Computed values

r2SCAN gives BaSrYNbO6 in P222 an Y-site V_zz of -0.52 ×10²¹ V/m², an Y quadrupolar asymmetry parameter η_Q of 0.93, a Nb-site V_zz of 0.65 ×10²¹ V/m², a Nb quadrupolar asymmetry parameter η_Q of 0.94, a Nb quadrupolar coupling constant C_Q (absolute value) of 4.99 MHz and a frequency of the uppermost Nb NQR line of 0.770 MHz.

r2SCAN gives NiAlSi in R-3m an electron occupation of the 3d subshell per nickel atom of 8.9, a normalized first moment of the occupied Ni 3d projected density of states about E_F of -2.88 eV, an electron occupation of the 3p subshell per aluminum atom of 2.2, a normalized first moment of the occupied Al 3p projected density of states about E_F of -4.18 eV, an electron occupation of the 3p subshell per silicon atom of 2.8 and a normalized first moment of the occupied Si 3p projected density of states about E_F of -4.20 eV.

r2SCAN gives VPd9Sb2 in P4/mmm an avg. Bader vol. (V) of 10.4 Å³, an avg. Bader vol. (Pd) of 16.0 Å³ and an avg. Bader vol. (Sb) of 17.1 Å³.

r2SCAN gives YRhSn3 in I4mm (remark: elastically unstable) a density ρ of 7.48 g/cm^3.

r2SCAN predicts that Y2Co3Ga in P63/mmc has a volume scaling exponent of the magnetic moment of 1.00 and a bulk modulus (K) of 99.9 GPa.

HSE06 predicts that PbSO4 in Pnma has a theoretical smallest direct band-gap energy E_g,dir of 5.88 eV, a theoretical E_gap with SO coupling of 5.21 eV and a theoretical direct band gap with SOC of 5.24 eV.

r2SCAN gives La2ScRhPd2Sn3 in Amm2 a bulk modulus B of 96 GPa.

r2SCAN predicts that LaYAl2 in Imm2 has a ħω_p of 3.34 eV, an rms Fermi velocity ⟨v_F²⟩^(1/2) of 4.86 ×10⁵ m/s, a ρ_0λ product of 22.6 ×10⁻¹⁶ Ω m², a minimum plasma energy ħω_p of 3.17 eV, a maximum plasma frequency of 3.55 eV and a product of resistivity and electron mean free path along the most favourable axis of 21.3 ×10⁻¹⁶ Ω m².

HSE06 predicts that C13H17NO2Se in P-1 has a theoretical smallest direct band-gap energy E_g,dir of 3.01 eV and a theoretical E_gap with SO coupling of 2.96 eV.

HSE06 predicts that Cu2TiSe3 in P21/m has a theoretical energy gap of 0.90 eV.

r2SCAN+U predicts that NaW7O17(PO4)2 in P1 has an average Bader charge of Na of 0.92 e, an average Bader charge of W of 3.14 e, an average Bader charge of P of 3.90 e and an average Bader charge of O of -1.23 e.

r2SCAN predicts that Ti3MnN in Cmcm has an E_f of -0.86 eV/atom.

r2SCAN gives Rb2LaReN4 in I-4 a theoretical smallest direct band-gap energy E_g,dir of 2.29 eV and a theoretical E_gap with SO coupling of 2.22 eV.

r2SCAN predicts that Y2MgPd3Ge4 in P-4m2 has an electron occupation of the 4d subshell per yttrium atom of 2.0, a normalized first moment of the occupied Y 4d projected density of states about E_F of -2.36 eV, an electron occupation of the 4d subshell per palladium atom of 9.3, a normalized first moment of the occupied Pd 4d projected density of states about E_F of -3.67 eV, an electron occupation of the 4s subshell per germanium atom of 1.4 and a normalized first moment of the occupied Ge 4s projected density of states about E_F of -8.80 eV.

r2SCAN predicts that CaLaCuGa in F-43m has a real permittivity ε′ at 633 nm of 2.5 and an ε″(633 nm) of 21.

r2SCAN+rVV10 shifted to the HSE06 gap gives KCrP2Se5S2 in C2 a long-wavelength index of refraction of 2.47, an optical dielectric constant of 6.08, a real part of the complex refractive index at 589 nm of 2.70, a long-wavelength Δn of 0.213, an optical anisotropy Δn (589 nm) of 0.327 and a direct absorption edge (α = 1 μm⁻¹) of 2.61 eV.